trigonal Y$_2$CuGa$_3$ (P3m1) was studied in r2SCAN, where its Y 4d contribution to N(E$_F$) in states per eV per Y atom equals 0.34, its Cu 3d contribution to N(E$_F$) in states per eV per Cu atom equals 0.061, its Ga 4s contribution to N(E$_F$) in states per eV per Ga atom equals 0.011 and its Ga 4p contribution to N(E$_F$) in states per eV per Ga atom equals 0.11.
Within r2SCAN, monoclinic ordered Hf$_{0.75}$Zr$_{0.25}$Si (Pm) is found to have a Hf 5d contribution to N(E$_F$) in states per eV per Hf atom of 0.30, a Zr 4d contribution to N(E$_F$) in states per eV per Zr atom of 0.32 and a Si 3p contribution to N(E$_F$) in states per eV per Si atom of 0.057.
orthorhombic Zr$_4$RhN$_2$ (Cmcm) was studied in r2SCAN, where its Zr 4d contribution to N(E$_F$) in states per eV per Zr atom equals 0.53, its Rh 4d contribution to N(E$_F$) in states per eV per Rh atom equals 0.50 and its N 2p contribution to N(E$_F$) in states per eV per N atom equals 0.077.
MnFeIrGe (Pmn21) was studied in r2SCAN, where its Mn 3d contribution to N(E$_F$) in states per eV per Mn atom equals 0.37, its Fe 3d contribution to N(E$_F$) in states per eV per Fe atom equals 0.74, its Ir 5d contribution to N(E$_F$) in states per eV per Ir atom equals 0.45, its Ge 4s contribution to N(E$_F$) in states per eV per Ge atom equals 0.023 and its Ge 4p contribution to N(E$_F$) in states per eV per Ge atom equals 0.24.
Within r2SCAN, tetragonal Ba$_2$Rh$_4$SnSb$_3$ (P-4m2) is found to have a Ba 5d contribution to N(E$_F$) in states per eV per Ba atom of 0.49, a Rh 4d contribution to N(E$_F$) in states per eV per Rh atom of 0.67, a Sn 5s contribution to N(E$_F$) in states per eV per Sn atom of 0.038, a Sn 5p contribution to N(E$_F$) in states per eV per Sn atom of 0.50, a Sb 5s contribution to N(E$_F$) in states per eV per Sb atom of 0.039 and a Sb 5p contribution to N(E$_F$) in states per eV per Sb atom of 0.44.
Within r2SCAN, orthorhombic Y$_3$Ni$_3$Zn (Cmcm) is found to have an Y 4d contribution to N(E$_F$) in states per eV per Y atom of 0.69, a Ni 3d contribution to N(E$_F$) in states per eV per Ni atom of 0.35 and a Zn 3d contribution to N(E$_F$) in states per eV per Zn atom of 0.009.
monoclinic Ba₂LaS₄Sr (P2/m) was studied in r²SCAN+rVV10, where its Ba 5d contribution to N(E$_F$) in states per eV per Ba atom equals 0.45, its Sr 4d contribution to N(E$_F$) in states per eV per Sr atom equals 0.21, its La 5d contribution to N(E$_F$) in states per eV per La atom equals 0.67, its La 4f contribution to N(E$_F$) in states per eV per La atom equals 0.091 and its S 3p contribution to N(E$_F$) in states per eV per S atom equals 0.028.
L12 VPd$_3$ was studied in r2SCAN, where its V 3d contribution to N(E$_F$) in states per eV per V atom equals 2.15 and its Pd 4d contribution to N(E$_F$) in states per eV per Pd atom equals 0.42.
hexagonal Ti$_4$SnC$_3$ (P6$_3$/mmc) was studied in r2SCAN, where its Ti 3d contribution to N(E$_F$) in states per eV per Ti atom equals 0.56, its Sn 5s contribution to N(E$_F$) in states per eV per Sn atom equals 0.012, its Sn 5p contribution to N(E$_F$) in states per eV per Sn atom equals 0.11 and its C 2p contribution to N(E$_F$) in states per eV per C atom equals 0.050.
trigonal Y$_2$CuAl$_3$ (P3m1) was studied in r2SCAN, where its Y 4d contribution to N(E$_F$) in states per eV per Y atom equals 0.63, its Cu 3d contribution to N(E$_F$) in states per eV per Cu atom equals 0.11 and its Al 3p contribution to N(E$_F$) in states per eV per Al atom equals 0.21.
Within r2SCAN, hexagonal V$_2$Co$_3$Si (P6$_3$/mmc) is found to have a V 3d contribution to N(E$_F$) in states per eV per V atom of 1.08, a Co 3d contribution to N(E$_F$) in states per eV per Co atom of 0.74 and a Si 3p contribution to N(E$_F$) in states per eV per Si atom of 0.19.
orthorhombic Sc$_3$TiN$_4$ (Cmmm) was studied in r2SCAN, where its Sc 3d contribution to N(E$_F$) in states per eV per Sc atom equals 0.18, its Ti 3d contribution to N(E$_F$) in states per eV per Ti atom equals 0.62 and its N 2p contribution to N(E$_F$) in states per eV per N atom equals 0.057.
Within r2SCAN, hexagonal TiCuGa (P6$_3$/mmc) is found to have a Ti 3d contribution to N(E$_F$) in states per eV per Ti atom of 1.25, a Cu 3d contribution to N(E$_F$) in states per eV per Cu atom of 0.18, a Ga 4s contribution to N(E$_F$) in states per eV per Ga atom of 0.012 and a Ga 4p contribution to N(E$_F$) in states per eV per Ga atom of 0.26.
ScHf7 (Immm) was studied in r2SCAN, where its Sc 3d contribution to N(E$_F$) in states per eV per Sc atom equals 0.44 and its Hf 5d contribution to N(E$_F$) in states per eV per Hf atom equals 0.35.
Within r2SCAN, orthorhombic Ti$_2$Rh$_5$Pt (Pbam) is found to have a Ti 3d contribution to N(E$_F$) in states per eV per Ti atom of 0.51, a Rh 4d contribution to N(E$_F$) in states per eV per Rh atom of 0.55 and a Pt 5d contribution to N(E$_F$) in states per eV per Pt atom of 0.30.
Within r2SCAN, orthorhombic Au$_4$SiBi (Cmcm) is found to have an Au 5d contribution to N(E$_F$) in states per eV per Au atom of 0.082, a Si 3p contribution to N(E$_F$) in states per eV per Si atom of 0.35, a Bi 6s contribution to N(E$_F$) in states per eV per Bi atom of 0.007 and a Bi 6p contribution to N(E$_F$) in states per eV per Bi atom of 0.58.